Simulation summary

amorphous Si3N4, surface groups: 4.3 NH2/nm² + 4.3 NH/nm², reaction C2H3O2* + H* → CH4 + CO2* at a full inhibitor layer of acetic acid (bound by AcOH + NH2* → C2H3O2* + NH3; 4.3 per nm²), 1.16 nm² cell
functional: transition-state theory on ωB97M-V//r2SCAN+rVV10
remark: r2SCAN+rVV10 missed its lab check on layers' densities and losses; its edge-sharing tetrahedra may be unusually reactive; one patch of a glass that a learned potential made; the slab has a lower form; with estimated vibrations
log10 of the rate constant of the forward reaction in s⁻¹ (250 °C): -25.5